DFT results

| crystal | case | theory | remark | energy relative to 0.75 rock-salt MgO + 0.25 rock-salt BaO [meV per formula unit] |
|---|---|---|---|---|
| Ba-doped rock-salt MgO (4 Ba replacing Mg in 16 formula units) | single quasi-random supercell, zero stress | HSE06 on r2SCAN+rVV10 geometries | not checked against measurements; the rock-salt cell is probably only metastable; the rock-salt cell is partly reconstructed | 476.2 |